Calculated properties

Within DFT (LDA), the point defect Ni_Ru (site 3 of 3) in Ru₅Co₂ (space group R3̄m) (20% Ni-doped) is found to have a density of electronic states g(E) within roughly 0.4 eV on either side of the Fermi level of 1.339 states/eV per atom, a near-E_F spin polarization of -11.40 %, a total spin moment m_s of the cell of 2.315 μ_B and a maximum atom-resolved spin moment of 1.338 μ_B.
The point defect Te_Sb in In₂Al₂P₃Sb (space group R3m) (1/4 substitution) was studied in r²SCAN-L, where its density of electronic states g(E) within roughly 0.4 eV on either side of the Fermi level equals 0.210 states/eV per atom.
The point defect Co_Rh in ScRh₂NiB (space group P4/mmm) (1/12 substitution) was studied in r²SCAN+rVV10, where its density of electronic states g(E) within roughly 0.4 eV on either side of the Fermi level equals 0.175 states/eV per atom.
Cu₃AsS₄ (space group Pmn2₁) was studied in DFT (r2SCAN), where its density of electronic states g(E) within roughly 0.4 eV on either side of the Fermi level equals 0.146 states/eV per atom.